Crystal & Symmetry & Case & Theory & D(E) averaged from about 0.4 eV below to about 0.4 eV above E$_{F}$ [states/eV per atom] \\
\hline
La8Pt4Pd12Al15Ni & I-4m2 & - & TM & 0.731 \\
tetragonal Hf$_{3}$TiIr$_{12}$ intermetallic & P4/mmm, No. 123 & neutral missing Hf atom (site 2 of 2), simulation box of 32 atoms & PBEsol & 0.803 \\
monoclinic calcium lanthanum titanium oxide CaLa$_{3}$Ti$_{4}$O$_{12}$ & Pm, No. 6 & neutral missing O atom (site 6 of 8), simulation box of 40 atoms & vdW-DF-C09 & 0.403 \\
hexagonal YNi$_{3}$Cu$_{2}$ intermetallic & P6/mmm, No. 191 & Au at the Cu position, 1/12 substitution & r2SCAN & 0.761 \\